Calculations on CsAu4Se3 [P4/mmm] with RPBE yield a density of states at the Fermi energy of 0.361 states/eV per atom.

Calculations on 1T-platinum diselenide with r²SCAN yield a density of states at the Fermi energy of 0.215 states/eV per atom.

Calculations on ZrVH4 [R-3m] with GGA-PBEsol yield a density of states at the Fermi energy of 0.491 states/eV per atom and a maximum site-projected spin moment of 0.001 Bohr magnetons.

With r²SCAN, we obtain for VNiCu [Imm2] (-3% uniaxial strain along [001]) (remark: doubtful: the k-mesh, or the interpolation on it, may be too coarse) a density of states at the Fermi energy of 0.618 states/eV per atom.

With r²SCAN, we obtain for Ge2ScGaTe5 [P3m1] a density of states at the Fermi energy of 0.386 states/eV per atom.

Calculations on CuGaTi2Se6 [P4/mmm] with GGA-PBE (remark: doubtful) yield a density of states at the Fermi energy of 0.404 states/eV per atom.

Calculations on rock-salt NbC [Fm-3m] with SCAN yield a density of states at the Fermi energy of 0.354 states/eV per atom and a Fermi velocity averaged over the Fermi surface of 8.499 10⁵ m/s.

With GGA-PBE, we obtain for ZrVC2 [P4/mmm] (+1.5% biaxial strain in the (001) plane) a density of states at the Fermi energy of 0.518 states/eV per atom, a Fermi velocity averaged over the Fermi surface of 3.800 10⁵ m/s, a strain energy of 7.912 meV/atom and a mean in-plane stress σ_∥ (positive = tensile) of 7.585 GPa.

Calculations on PbRu2HfO6 [P4/mmm] with r²SCAN yield a density of states at the Fermi energy of 0.559 states/eV per atom.

With PBE+D3(BJ), we obtain for CuBiO2 [P4mm] a density of states at the Fermi energy of 0.190 states/eV per atom, a Fermi velocity averaged over the Fermi surface of 5.191 10⁵ m/s, a Voigt–Reuss–Hill shear modulus of 21.63 GPa, a modulus of elasticity (Hill average) of 58.77 GPa, an elastic tensor component C11 of 137.7 GPa and an elastic tensor component C12 of 95.58 GPa.

With LDA, we obtain for a freestanding sheet of MnFeBr4 a density of states at the Fermi energy of 1.064 states/eV per atom, a spin polarisation in the vicinity of the Fermi level of -99.95 % and a maximum site-projected spin moment of 4.320 Bohr magnetons.

With rVV10, we obtain for WNbS2Te2 [P3m1] (on the lattice of WVS2Te2) a density of states at the Fermi energy of 1.018 states/eV per atom.

Calculations on fluorite-type cobalt disilicide with optB88-vdW yield a density of states at the Fermi energy of 0.337 states/eV per atom and a Fermi velocity averaged over the Fermi surface of 7.643 10⁵ m/s.

With r²SCAN, we obtain for Mn2GaAl [Pmmm] a density of states at the Fermi energy of 0.479 states/eV per atom, a Fermi velocity averaged over the Fermi surface of 4.886 10⁵ m/s, a spin polarisation in the vicinity of the Fermi level of -38.74 % and a maximum site-projected spin moment of 2.811 Bohr magnetons.

Calculations on NaEuZn2 [P4/mmm] with GGA-PBEsol (remark: not the ground state) yield a density of states at the Fermi energy of 0.862 states/eV per atom and a maximum site-projected spin moment of 6.762 Bohr magnetons.

Calculations on NbSiC2 [P63mc] (at 8 GPa) with rVV10 yield a density of states at the Fermi energy of 0.457 states/eV per atom.

Calculations on PbAlSiH [P3m1] with optB88-vdW yield a density of states at the Fermi energy of 0.114 states/eV per atom.

With LDA, we obtain for TiMoAl6 [P4/mmm] a density of states at the Fermi energy of 0.353 states/eV per atom.

Calculations on MgSn3 [P63/mmc] with PBE+D3(BJ) yield a density of states at the Fermi energy of 0.562 states/eV per atom.

Calculations on TaW [Cmmm] with GGA-PBEsol yield a density of states at the Fermi energy of 0.767 states/eV per atom and a Fermi velocity averaged over the Fermi surface of 6.295 10⁵ m/s.

With r²SCAN, we obtain for TiSiTe2 [Pmm2] (at 1.5 GPa) a density of states at the Fermi energy of 0.455 states/eV per atom.

With r²SCAN, we obtain for yttrium hexaboride [Pm-3m] a density of states at the Fermi energy of 0.115 states/eV per atom, a Voigt–Reuss–Hill shear modulus of 88.54 GPa, a modulus of elasticity (Hill average) of 228.1 GPa, an elastic tensor component C11 of 480.7 GPa, an elastic tensor component C12 of 28.68 GPa and an elastic tensor component C44 of 41.58 GPa. Experimentally, it has a Young's modulus of 383 GPa.

With GGA-PBE, we obtain for SnGe [P63/mmc] (at 4.5 GPa) a density of states at the Fermi energy of 0.496 states/eV per atom.

Calculations on anti-NiAs-type niobium nitride (-3% biaxial strain in the (11-20) plane) with r²SCAN yield a density of states at the Fermi energy of 0.182 states/eV per atom and a Fermi velocity averaged over the Fermi surface of 5.378 10⁵ m/s.

With GGA-PBE, we obtain for Mn4Co4CN [P4/mmm] a density of states at the Fermi energy of 0.978 states/eV per atom, a spin polarisation in the vicinity of the Fermi level of -42.36 % and a maximum site-projected spin moment of 2.118 Bohr magnetons.

With r2SCAN+D3(BJ)-ATM+SOC, we obtain for ZrTaNbVC4 [R3m] (+3% biaxial strain in the (0001) plane, other dimensions held) a density of states at the Fermi energy of 0.457 states/eV per atom.

Calculations on ZrNbN2 [I41/amd] (+1% biaxial strain in the (001) plane) with optB88-vdW yield a density of states at the Fermi energy of 0.459 states/eV per atom.

Calculations on GdCu5 [P6/mmm] (-1% biaxial strain in the (0001) plane) with LDA+U yield a density of states at the Fermi energy of 0.559 states/eV per atom and a spin polarisation in the vicinity of the Fermi level of 18.57 %.

With r²SCAN, we obtain for YZr3 [Pm-3m] (remark: doubtful) a density of states at the Fermi energy of 1.733 states/eV per atom.

With BLYP, we obtain for AsGa2AlP4 [P-4m2] a density of states at the Fermi energy of 0.035 states/eV per atom.

Calculations on rock-salt scandium antimonide with r2SCAN+SOC yield a density of states at the Fermi energy of 0.139 states/eV per atom.

Calculations on AgAl [Pmmn] (+2.4% biaxial strain in the (010) plane) with GGA-PBEsol yield a density of states at the Fermi energy of 0.245 states/eV per atom.